Computed values

## hexagonal Ca1 Ga3 Pd2 in P6/mmm, tantalum incorporated on the calcium sublattice (Ta_Ca), 1 in 6
r²SCAN results
energy of substitution: 2.85 eV

## Cs2PdS2 in Immm, P substituting for S, 1 in 14
r2SCAN+D3(BJ)-ATM results
energy of substitution: 1.81 eV

## SrLaAgSe3 in C2/m, Hf substituting for La, 1 in 6
HSE results
remark: doubtful: it includes the strain energy of another functional's geometry
energy of substitution: 2.86 eV

## orthorhombic ordered Cd0.5Zn0.5S0.75Se0.25 in Amm2, phosphorus incorporated on the sulfur sublattice (P_S) (site 2 of 2), 1 in 12
r2SCAN+D3(BJ)-ATM results
energy of substitution: 2.63 eV

## langasite-type Ba3Ga3Si2NbO14, antimony incorporated on the silicon sublattice (Sb_Si), 1 in 4
GGA-PBEsol results
energy of substitution: 6.82 eV

## beta-K2SO4-type Ba2SiO4, scandium incorporated on the barium sublattice (Sc_Ba) (20-fold site), 1 in 8
DFT-LDA results
remark: doubtful: it includes the strain energy of another functional's geometry
energy of substitution: 2.30 eV

## cubic Fe2 Mg1 in Fd-3m, copper incorporated on the magnesium sublattice (Cu_Mg), 1 in 8
GGA-PBEsol results
energy of substitution: 0.57 eV

## Ge3N4 in P31c, Zn substituting for Ge (site 1 of 2), 1 in 12
r²SCAN results
energy of substitution: 3.76 eV

## 211 MAX phase V2AlC, tantalum incorporated on the vanadium sublattice (Ta_V), 1 in 16
r²SCAN results
energy of substitution: 0.26 eV

## rhombohedral Co1 Ru3 Sc2 in R-3m, nickel incorporated on the cobalt sublattice (Ni_Co), 1 in 4
GGA-PBEsol results
energy of substitution: -0.34 eV

## monoclinic Ca3 In3 Zn8 in C2/m, silicon incorporated on the indium sublattice (Si_In) (8-fold site), 1 in 6
DFT-LDA results
remark: doubtful: it includes the strain energy of another functional's geometry
energy of substitution: 0.37 eV

## B2 PdAl in Pm-3m, niobium incorporated on the aluminum sublattice (Nb_Al), 1 in 16
r²SCAN results
remark: doubtful
energy of substitution: 2.35 eV

## cubic Cr2 Ta1 in Fd-3m, gold incorporated on the tantalum sublattice (Au_Ta), 1 in 8
rev-vdW-DF2 results
remark: doubtful: it includes the strain energy of another functional's geometry
energy of substitution: 1.03 eV

## fergusonite LuNbO4 in C2/c, S substituting for O (3-fold site), 1 in 16
GGA-PBEsol results
energy of substitution: 4.27 eV

## orthorhombic Ru2 Ta1 Ti1 in Cmmm, niobium incorporated on the titanium sublattice (Nb_Ti) (site 2 of 2), 1 in 6
SCAN+rVV10 results
remark: doubtful: it includes the strain energy of another functional's geometry
energy of substitution: 1.46 eV

## monoclinic Al1 As1 Ga2 Sb2 in Pm, tin incorporated on the gallium sublattice (Sn_Ga) (site 3 of 4), 1 in 8
r²SCAN results
remark: doubtful
energy of substitution: 1.11 eV

## tetragonal Ge1 Hg2 Te4 in I-4, gold incorporated on the mercury sublattice (Au_Hg) (site 2 of 2), 1 in 10
SevenNet-0 (machine-learned potential) results
energy of substitution: 0.03 eV

## tetragonal C3 Hf1 Zr2 in I4/mmm, phosphorus incorporated on the carbon sublattice (P_C) (next to 4 Hf and 2 Zr), 1 in 15
HSE results
remark: doubtful: it includes the strain energy of another functional's geometry
energy of substitution: -0.09 eV

## hexagonal ordered TaW0.5Mo0.5Se4 in P-6m2, antimony incorporated on the selenium sublattice (Sb_Se) (site 2 of 4), 1 in 32
optB88-vdW results
remark: doubtful: it includes the strain energy of another functional's geometry
energy of substitution: 2.13 eV

## FeSi-type RuSi in P213, cobalt incorporated on the silicon sublattice (Co_Si), 1 in 16
GGA-PBEsol results
remark: doubtful
energy of substitution: 2.50 eV

## wurtz-stannite Cu2CdSiS4, germanium incorporated on the silicon sublattice (Ge_Si), 1 in 4
GGA-PBEsol results
energy of substitution: 0.91 eV

## CNAS (Ca3Al3Si2NbO14), mercury incorporated on the aluminum sublattice (Hg_Al), 1 in 6
PET-OMat-S (machine-learned potential) results
energy of substitution: 8.26 eV

## trigonal Al3 As1 P1 Sb1 in P3m1, tellurium incorporated on the antimony sublattice (Te_Sb), under +2.4% of biaxial strain in the (0001) plane (on the ordered crystal's own axes), 1 in 4
PET-OMat-S (machine-learned potential) results
energy of substitution: -0.27 eV

## trigonal Bi2 O6 Sr1 in P-31m, germanium incorporated on the bismuth sublattice (Ge_Bi), 1 in 6
HSE results
remark: doubtful: it includes the strain energy of another functional's geometry
energy of substitution: -0.56 eV